First-principles data

r2SCAN on PBEsol geometries run on CoSi (P213), randomly placed interstitial N atoms, 12.0 per 100 lattice sites, begun with parallel moments (remark: not fully relaxed; this functional tends to overestimate metals' moments) finished: electronic density of states at the Fermi energy, N(EF) = 0.30 states/(eV atom)
RPBE on rescaled r2SCAN geometries run on molybdenum (Mo) (Im-3m, cubic), Mg_Mo-N_i pair, supercell, N_sites = 108 (remark: not checked against measurements; the interaction reaches far, so further shells and periodic images may matter) finished: Eb of the most stable configuration found (Eb > 0 for attraction) = 0.550 eV